First-principles data

Formula; Functional; Remark; Result
ZnTe/Cd0.5625Mg0.4375Se on ZnTe(001); HSE06 with spin–orbit coupling; -; "conduction-band offset (second layer minus the first layer) -0.942 eV; valence-band offset (first layer minus the second layer) 1.137 eV; calculated energy gap of the first layer 1.989 eV; calculated energy gap of the second layer 2.183 eV"
β-Ga2O3/β-Al0.25In0.25Ga1.5O3, pseudomorphic on β-Al0.5Ga1.5O3(−201); a dielectric-dependent hybrid with spin–orbit coupling; -; "conduction-band offset (second layer minus the first layer) 0.070 eV; calculated energy gap of the first layer 5.163 eV; calculated energy gap of the second layer 5.115 eV"
PbSn0.75Ti0.25O3/CaZrO3, pseudomorphic on LaInO3(001); a dielectric-dependent hybrid with spin–orbit coupling; this method failed a lab check: barrier for electrons; conduction-band offset (second layer minus the first layer) 1.759 eV
In0.0625Al0.9375As/In0.25Ga0.75As0.6875P0.3125, pseudomorphic on In0.25Ga0.75As(110); HSE06 with spin–orbit coupling; -; "conduction-band offset (second layer minus the first layer) -0.458 eV; valence-band offset (first layer minus the second layer) -0.399 eV; calculated energy gap of the first layer 1.938 eV; calculated energy gap of the second layer 1.081 eV"
GaAs0.75P0.25/AlAs0.5625P0.4375, pseudomorphic on GaAs(001); HSE06 with spin–orbit coupling; -; "conduction-band offset (second layer minus the first layer) -0.248 eV; valence-band offset (first layer minus the second layer) 0.656 eV; calculated energy gap of the first layer 1.506 eV; calculated energy gap of the second layer 1.914 eV"
PbZrO3/BaZr0.5Ge0.5O3, pseudomorphic on BaZr0.5Ge0.5O3(001); a dielectric-dependent hybrid with spin–orbit coupling; this method failed a lab check: barrier for electrons; conduction-band offset (second layer minus the first layer) 1.493 eV
PbHfO3/SrSnO3, pseudomorphic on PrScO3(001); a dielectric-dependent hybrid with spin–orbit coupling; this method failed a lab check: barrier for electrons; conduction-band offset (second layer minus the first layer) -0.508 eV
InAs0.25Sb0.75/InSb, pseudomorphic on In0.8125Ga0.1875Sb(001); HSE06 with spin–orbit coupling; a layer has next to no gap; "conduction-band offset (second layer minus the first layer) 0.312 eV; valence-band offset (first layer minus the second layer) -0.122 eV; calculated energy gap of the first layer -0.090 eV; calculated energy gap of the second layer 0.100 eV"